Compound & Space group & Case & Functional & Remark & Result \\
\hline
Hf0.5Zr0.5O2 (polar orthorhombic Pca2₁) doped with Mg on 3.12% of the cation sublattice and charge-balanced by vacancies on 1.56% of O sites & - & εxx = εyy = 0% referred to the polar phase's (001) plane, this phase's own lowest-energy orientation, one SQS realization, Zr16Hf15MgO63 & DFT-r2SCAN & not checked against measurements & smallest of the three pseudocubic lattice parameters 5.049 Å; intermediate-length cell edge in the pseudocubic setting 5.089 Å; long-axis lattice parameter of the pseudocubic cell 5.258 Å \\
P in place of one Si atom 2.8 Å below the Si/Ti-terminated C54-TiSi2(131) surface & - & axes a < b < c & r²SCAN+rVV10 on rescaled rev-vdW-DF2 geometries & the same calculation in rev-vdW-DF2 missed its lab check on pure metals & formation energy of substitutional P at the Si site relative to PH3(g) − 3/2 H2(g) and Si(s) -0.63 eV; seg. energy (ref. like site at depth 4.6 Å, negative favors this site) 0.02 eV \\
gaseous ScCp2(hmds) & - & hmds: bis(trimethylsilyl)amido & PBE0-D3(BJ) & - & dipole moment 1.33 D; energy of the highest occupied molecular orbital -5.83 eV; computed E_gap (HOMO-LUMO) 4.59 eV; ZPE 1043.3 kJ mol⁻¹; S° at T = 298 K 706 J/(mol K); harmonic wavenumber of the strongest infrared band 807 cm-1 \\
layered hexagonal (held flat) AlN with Zn on 8.33% of the cation sites and O on 8.33% of the anion sites & - & stress-free, one quasi-random Al44Zn4N44O4 cell & DFT-r2SCAN & not checked against measurements & a-axis lattice constant 3.300 Å; unit-cell parameter c 4.184 Å \\
a single Au adatom on TiN(111), with a full layer of NH in the places of the next N & - & unreacted with the surface & DFT-PBEsol & the same calculation in r2SCAN+rVV10 missed its lab check; an idealized termination & binding energy relative to the free atom (positive = bound) 1.72 eV \\
Si & Fd-3m & Rh on Si's site at the Lomer edge dislocation, Burgers vector 1/2⟨110⟩, line along ⟨110⟩, glide plane (001), core structure: 5/7 ring, one defect per 15.4 Å of line & dielectric-dependent r²SCAN hybrid on r²SCAN geometries & the same calculation in r2SCAN missed its lab check; the crystal between the cell's cores is strongly sheared & Eb to the dislocation (Eb > 0 attractive), EF at midgap, q_core = -1, q_bulk = +1 0.93 eV \\
CF4/β-Si3N4(0001) with 6.0 NH2 and 6.0 NH per nm² & - & associative (non-dissociative) adsorption at 0.67 nm⁻² & r²SCAN+rVV10 & - & shortest nonbonded distance from F of the adsorbed species to H of the substrate surface 2.49 Å; largest change in C-F bond length on adsorption -0.010 Å \\
amorphous SiO2 with a surface OH density of 4.1 nm⁻² & - & O atom (in a molecule with no bond to the surface; bonded to C; accepting 2 H bonds from O) of intact adsorbed HCOOH, coverage 0.69 × 10¹⁴ cm⁻² & HSE06 ΔSCF on r²SCAN+rVV10 geometries & not checked against measurements; one small patch, and a learned potential made the glass; the surface is metastable, as it has a lower form & O 1s binding energy shift relative to O bonded to C in gas-phase HCOOH -0.09 eV \\
Re2Al & No. 139 & hop of a host Re atom into an adjacent Re vacancy, 2.62 Å hop along (-0.5, 0.5, -0.16) in fractional coordinates & DFT-PBEsol & not checked against measurements; not relaxed in its magnetic state & activation barrier for the jump 2.07 eV \\
amorphous HfO2 with a surface OH density of 6.7 nm⁻² & - & surface Hf atom (bonded to 6 O, and to O of the adsorbate; 3.3 Å below the adsorbate-free surface's top heavy atom) beside intact adsorbed Si(OEt)4, coverage 0.84 × 10¹⁴ cm⁻² & r²SCAN ΔSCF on r²SCAN+rVV10 geometries & its lab check passed, but had no case like this; one small patch, and a learned potential made the glass; a bond of the surface opens; less sure for a transition metal in a compound & EB(Hf 4f7/2) − EB(substrate Hf 4f7/2) 0.46 eV; initial-state contribution to the substrate-referenced hafnium 4f7/2 binding-energy shift 0.42 eV; final-state (screening) contribution to the Hf 4f7/2 binding energy shift from the substrate line 0.04 eV \\
gaseous GeCl(NH2)2⁻ & - & singlet, anion of: diamidochlorogermanium & ωB97X-D3(BJ) & - & Ge partial atomic charge (Hirshfeld) 0.03 e; Cl partial atomic charge (Hirshfeld) -0.49 e; Hirshfeld charge per amido ligand -0.27 e \\
the fifth transition state in the aqueous cleavage of the Si-Sn bond of SiF3-SnH3 (a cluster model of SiGeSn) by OH⁻ & - & 3 further explicit waters, etchant at 1 mol/L, associative path; at this point: H transfer & B3LYP-D4/C-PCM & - & interatomic distance r(Si-Sn) for the bond to the departing group 4.501 Å; imaginary-mode frequency νi (magnitude) 1312 cm-1 \\
gas-phase dissociative electron attachment e⁻ + ZnPh → Zn + Ph⁻ & - & - & PBE0-D3(BJ)//ωB97X-D3(BJ) & not checked against measurements & thermochemical threshold at 0 K 0.14 eV \\
OH-terminated amorphous TiO2 (4.1 OH nm⁻²) & - & HfCl4 adsorbed on a full inhibitor layer of trimethoxy(propyl)silane (bound by Si(nPr)(OMe)3 + H* → SiC5H13O2* + CH4O; 2.0 per nm²), less one molecule per cell,, cell footprint 1.46 nm² & optB88-vdW//r²SCAN+rVV10 & not checked against measurements; one patch of a glass that a learned potential made & molecular adsorption energy (negative if bound) -1.79 eV \\
clean copper (111) surface & - & ordered monolayer of the thiol C11H25NS (R-SH → RS* + ½ H2, R = 11-aminoundecyl), grafting density 4.55 molecules/nm², 1 per simulation cell & r²SCAN+rVV10 on rev-vdW-DF2 geometries & not checked against measurements & work function Φ of the uncoated substrate 4.94 eV \\
(110) MgF2 surface & - & ligand transfer F* + SiCl2(CH3)2 → Cl* + SiFCl(CH3)2, which hands Cl to a top Mg atom (originally bonded to 5 F), simulation cell with a 1.58 nm² cross-section parallel to the surface & RPBE//r²SCAN+rVV10 & not checked against measurements; the ligand ends on another atom & overall reaction energy, separated reactants to separated products 0.12 eV; energy change on desorption of the gaseous product -0.29 eV \\
anatase TiO2 supercell of 16 formula units containing 3 substitutional Sc (Ti site) and 1 interstitial Sc & - & most stable of the configurations tested, unstressed P1 structure, axes as in ideal anatase with a ≤ b, single-domain constant-strain values at 0 K & DFT (LDA) & the same calculation in r2SCAN+rVV10 missed its lab check; the cell is polar, so this may be a frozen ferroelectric's response & lowest eigenvalue of ε(0) 20.9; second-largest eigenvalue of the total (electronic + ionic) dielectric tensor 86.3; largest principal static dielectric constant 117 \\
gas-phase reaction AlMe2(NEtMe) → AlMe2(NHMe) + C2H4 & - & - & r²SCAN-D4//ωB97M-V & not checked against measurements & enthalpy of activation at 298 K (one step) 285.1 kJ mol⁻¹ \\
bare Mo(110) & - & ethanethiol adsorbed, 1.12 nm² cell & r²SCAN+rVV10 & - & change in the cell's dipole moment on adsorption (positive if its positive end points outward) 0.55 e Å; ΔΦ -0.91 eV; ZPE correction to the adsorption energy 0.04 eV; ΔS_ads^harm at 250 °C, 1 bar -174 J/(mol K) \\
reaction Ru(acac)3* + O* → Ru(CH3C(O)CHC(CH2)O)(acac)2* + OH* on Ru(0001) precovered with 5.0 O per nm² & - & 1.59 nm² cell, acac: acetylacetonate & r²SCAN+rVV10//rev-vdW-DF2 & the same calculation in rev-vdW-DF2 missed its lab check on clean surfaces' barriers & activation barrier from reactants adsorbed at infinite separation 1.37 eV \\
tetragonal P42/nmc phase of Hf0.5Zr0.5O2 with La (6.25% of cation sites) and Y (6.25% of cation sites), charge-balanced by vacancies on 3.12% of the O sublattice & - & zero external stress, random alloy modelled by one Hf14Zr14La2Y2O62 SQS & DFT (LDA) & the same calculation in r2SCAN+rVV10 missed its lab check & ΔE relative to the polar Pca2_1 phase -29.1 meV per formula unit \\
vacancy of Se in unsupported monolayer SnSe in the puckered phase & - & - & r²SCAN+rVV10 & one charge is never the lowest in HSE06 (negative U); an unsure charge correction; such values missed their lab check & transition level ε(−/2−) measured from the VBM 0.97 eV; transition level ε(−/2−) measured down from the CBM 0.42 eV; defect level ε(-1/-2) with respect to the vacuum level -3.68 eV \\
amorphous InGaZnO4 (cooled at 3 K/ps) & - & O atom (bonded to 1 In, 1 Ga and 2 Zn; 3.14 Å from the defect) at an O vacancy (charge 0; the missing O was bonded to 1 Ga and 2 Zn; nearest metals Zn at 1.5 Å, Ga at 1.7 Å, Zn at 1.9 Å, Zn at 3.2 Å and Zn at 3.5 Å) & HSE06 on r²SCAN geometries & such values missed their lab check; a learned potential made the glass & ¹⁷O quadrupole coupling constant (C_Q) -3.24 MHz \\
gaseous MoCpCl(CO)2⁻ & - & doublet, anion of: dicarbonylchloro(cyclopentadienyl)molybdenum & ωB97X-D3(BJ) & - & Cl–Mo–Cp(centroid) angle 119 deg \\
S in place of one Mo atom 4.1 Å below the Si-terminated Mo3Si(110) surface & - & - & rev-vdW-DF2 & - & vertical offset of S above the highest atoms of the clean substrate -4.05 Å; off-site relaxation distance of sulfur 0.69 Å; closest sulfur–molybdenum contact distance 2.36 Å; closest sulfur–silicon contact distance 2.43 Å; Bader charge on S -0.96 e; max. host atom displacement 0.28 Å \\
a Ge dangling bond (backed by three Ge) near the interface of GeO2 on Ge(001) (model 2) & - & 0.0 Å into the Ge from interface 2 & DFT-HSE06 & one site in one model; this method failed its lab check on Si and SiC & spacing of the (q/q−1) and (q+1/q) charge transition levels, U_eff = ε(q/q−1) − ε(q+1/q), at q = 0 0.39 eV \\
gas-phase dissociative ionization e⁻ + CoCp(CO)(NH3) → Co(CO)(NH3)⁺ + Cp + 2 e⁻ & - & - & r²SCAN-D4//ωB97X-D3(BJ) & not checked against measurements; a ground state's spin is unsure & thermochemical threshold at 0 K 8.96 eV \\
charge-compensated Ca-doped tetragonal ZrO2 (P42/nmc) with Ca on 6.25% of cation sites and vacancies on 3.12% of O sites & - & εxx = εyy = -2% referred to the polar phase's (111) plane, this phase's own lowest-energy orientation, one SQS realization, Zr30Ca2O62 & r²SCAN+rVV10 & the tetragonal cell is distorted, and is tetragonal only on average & mean Z* of Ca 2.51 e; mean Z* of Zr 5.38 e; mean Z* of O -2.69 e \\
V_O–Cl complex near the a-Al2O3/bixbyite In2O3(001) interface & - & in the amorphous Al2O3, 1.9 Å away from interface 1 & HISS & one site in one model; includes a wider rearrangement of the stack; a lower structure may be missing; not checked against measurements & reaction energy ΔE for passivation with a reservoir of Cl2 molecules and the Fermi level in the middle of the bixbyite In2O3 band gap (exothermic if ΔE < 0) 0.88 eV; passivation reaction energy (negative if exothermic) from HCl, releasing 1/2 H2 (Fermi level at mid-gap of bixbyite In2O3) 1.90 eV \\
Y_Al substitutional defect at the 180° DW on (10-10) in wz-AlN & - & zigzag IDB*, defect charge 0 e, 1 defect/93 Å² of domain wall & r²SCAN+rVV10 & - & distance from Y to its nearest bonded neighbor at the lowest-energy domain-wall site 2.14 Å; Y Bader charge at the energetically favored wall site 1.97 e; shortest bond distance around Y in the more stable domain 2.15 Å; Bader charge on Y in the energetically favoured domain 1.96 e \\
pre-reactive complex for HfCl4 + SiF(OH)(OSiH3)2 → Hf(OSiF(OSiH3)2)Cl3 + HCl (gas phase) & - & singlet; second reactant: a molecular model of a silanol beside a fluoride; surface modeled: silica & ωB97X-D3(BJ) & - & ΔS with respect to the free reactants at 298 K and 1 bar -191.7 J/(mol K); overall charge on the first reactant's atoms by Hirshfeld (stockholder) partitioning -0.11 e \\
(310) boundary between twin-related grains of MnP-type NiSi & - & - & DFT-r2SCAN & not checked against measurements & grain boundary energy per unit area 0.884 J/m^2; V_exc per unit area 0.10 Å \\